Q: What does r2SCAN give for Cr<sub>2</sub>GaC (chromium gallium carbide) (#194)?
A: The R(450 nm) is 43 %, the R(550 nm) is 52 %, the R(633 nm) is 52 % and the R(650 nm) is 52 %.

Task: estimate the r2SCAN result for NbMoSi (Pnma).
Answer: EFG V<sub>zz</sub> (Nb) 2.53 ×10²¹ V/m², η<sub>Q</sub>(Nb) 0.70, size of the Nb NMR quadrupolar coupling C<sub>Q</sub> 19.6 MHz, highest Nb NQR frequency 3.13 MHz, EFG V<sub>zz</sub> (Mo) -4.80 ×10²¹ V/m² and η<sub>Q</sub>(Mo) 0.63

Task: estimate the r2SCAN result for Hf<sub>4</sub>Pd<sub>15</sub>Au (#123).
Answer: R(450 nm) 62 %, R(550 nm) 60 %, R(633 nm) 54 % and R(650 nm) 53 %

Q: What does r2SCAN+rVV10 give for La<sub>6</sub>CSe<sub>3</sub>S<sub>2</sub> (#12)?
A: The ε<sub>2</sub> at 0.5 eV excluding the intraband (Drude) term is 52, the ε<sub>2</sub> at 0.75 eV excluding the intraband (Drude) term is 23, the ε<sub>2</sub> at 1 eV excluding the intraband (Drude) term is 10, the ε<sub>2</sub> at 1.25 eV excluding the intraband (Drude) term is 4.2, the ε<sub>2</sub> at 1.5 eV excluding the intraband (Drude) term is 2.3 and the ε<sub>2</sub> at 2 eV excluding the intraband (Drude) term is 2.9.

Q: What does r2SCAN give for PbGe(PO<sub>4</sub>)<sub>2</sub> (#15)?
A: The C<sub>44</sub> is 67.6 GPa, the C<sub>55</sub> is 39.9 GPa, the C<sub>66</sub> is 50.1 GPa, the C<sub>15</sub> is 13.8 GPa, the C<sub>25</sub> is -3.2 GPa and the C<sub>35</sub> is -2.0 GPa.

Q: What does r2SCAN give for BaRhCu (P-6m2)?
A: The G is 24.2 GPa, the Young modulus is 64.3 GPa, the Poisson's ratio ν is 0.33, the ρ<sub>calc</sub> is 7.03 g/cm^3, the K is 61.1 GPa and the universal elastic anisotropy index is 0.41.

Q: What does r2SCAN+rVV10 give for Sr4RhCl3 (No. 13)?
A: The computed E<sub>g</sub> is 0.0 eV.

Task: estimate the r2SCAN result for Ca<sub>2</sub>AgAl (#123).
Answer: R(450 nm) 44 %, R(550 nm) 53 %, R(633 nm) 61 % and R(650 nm) 64 %

Q: What does r2SCAN give for Ce<sub>5</sub>AgSn<sub>3</sub> (#193)?
A: The logarithmic derivative of the magnetic moment with respect to volume is 0.11 and the K is 50.2 GPa.

Task: estimate the r2SCAN shifted to the HSE06 gap + SOC result for K<sub>3</sub>LaBi<sub>2</sub>S<sub>6</sub> (#12).
Answer: RI (λ = 589 nm, ⊥ ab plane) 2.67, n (E ∥ b, λ = 589 nm) 3.04 and n (E ∥ a, λ = 589 nm) 3.04

Q: What does r2SCAN give for V<sub>4</sub>Ru<sub>5</sub>Pd (#123)?
A: The R(450 nm) is 65 %, the R(550 nm) is 63 %, the R(633 nm) is 64 % and the R(650 nm) is 64 %.

Q: What does r2SCAN give for SrLa2Pd2 (P4/mbm)?
A: The L* is 78, the redness (a*) is -3, the CIELAB b* is 8 and the C* is 9.